Simulation summary

Task: estimate the r2SCAN+U+rVV10 shifted to the HSE06 gap result for RbHg$_{2}$MnCl$_{8}$ (P$\bar{1}$).
Answer: refractive index in the long-wavelength limit 1.96, high-frequency dielectric constant 3.85, n(589 nm) 2.08, double refraction at long wavelengths 0.178, optical anisotropy Δn (589 nm) 0.242 and optical absorption edge at 1 μm⁻¹ (direct transitions only) 2.32 eV

Q: What does r²SCAN give for PtCu$_{2}$Ga$_{2}$ (C2/m)?
A: The volume-specific absorption cross-section σ$_{abs}$/V of a small sphere in H₂O (400–700 nm) is 16 μm²/μm³ and the volume-specific absorption cross-section σ$_{abs}$/V of a small sphere in H₂O (700–1350 nm) is 4.5 μm²/μm³.